Computed values

## amorphous GaZnO_x (Ga/Zn = 1/2), Zn atom (bonded to 4 O at 1.93 to 1.99 Å), melt-quench model no. 3, without defects
r²SCAN results
remark: such values missed their lab check; a learned potential made the glass
⁶⁷Zn NMR quadrupolar coupling parameter C_Q: -16.3 MHz
electric-field-gradient (EFG) asymmetry η: 0.82

## amorphous GaZnO_x (Ga/Zn = 1/5), Zn atom (bonded to 4 O; 2.72 Å from the defect) at an O vacancy (charge 0; the missing O was bonded to 1 Ga and 3 Zn; nearest metals Ga at 1.5 Å, Zn at 1.6 Å, Zn at 2.7 Å, Zn at 2.8 Å and Zn at 3.1 Å)
HSE06 on r2SCAN geometries results
remark: such values missed their lab check; a learned potential made the glass
⁶⁷Zn NMR quadrupolar coupling parameter C_Q: 37.3 MHz

## amorphous oxide with a metal composition of In:Ga:Zn = 2:1:3, Zn atom (bonded to 3 O; to 4 O without the defect; 1.48 Å from the defect) at an O vacancy (charge 0; the missing O was bonded to 1 Ga and 2 Zn; nearest metals Ga at 1.4 Å, Zn at 1.5 Å, Zn at 2.1 Å, Zn at 3.1 Å and In at 3.5 Å)
LAK on r2SCAN geometries results
remark: such values missed their lab check; a learned potential made the glass; the sign means little, as η is near 1
⁶⁷Zn NMR quadrupolar coupling parameter C_Q: -18.6 MHz

## amorphous InZnO_x (In/Zn = 1/3), Zn atom (bonded to 3 O; to 4 O without the defect; 1.85 Å from the defect) at an O vacancy (charge 0; the missing O was bonded to 1 In and 3 Zn; nearest metals In at 1.7 Å, Zn at 1.8 Å, Zn at 2.1 Å, Zn at 2.5 Å and In at 3.3 Å)
LAK on r2SCAN geometries results
remark: such values missed their lab check; a learned potential made the glass; it may ionize in a larger cell
⁶⁷Zn NMR quadrupolar coupling parameter C_Q: 16.8 MHz

## amorphous InZnO_x (In/Zn = 1/5), Zn atom (neighbours O at 1.94, 1.97 and 2.09 Å; H at 1.66 Å; nearest metal Zn at 2.46 Å; 1.66 Å from the defect) at interstitial H (charge -1; as H on metal; nearest metals Zn at 1.7 Å, Zn at 1.7 Å, Zn at 2.6 Å, In at 2.6 Å and In at 3.3 Å)
HSE06 on r2SCAN geometries results
remark: such values missed their lab check; a learned potential made the glass; usually not the lowest form at this charge
⁶⁷Zn NMR quadrupolar coupling parameter C_Q: 22.6 MHz
electric-field-gradient (EFG) asymmetry η: 0.59

## amorphous Ga-Zn oxide (Ga:Zn = 1:1), Zn atom (bonded to 4 O; 3.24 Å from the defect) at interstitial H (charge -1; as a hydroxyl; nearest metals Zn at 2.4 Å, Zn at 2.4 Å, Zn at 2.5 Å, Zn at 2.6 Å and Ga at 2.7 Å)
r²SCAN results
remark: such values missed their lab check; a learned potential made the glass; metals trap two of the electrons; includes a lasting rearrangement of the glass
⁶⁷Zn NMR quadrupolar coupling parameter C_Q: -15.3 MHz
electric-field-gradient (EFG) asymmetry η: 0.04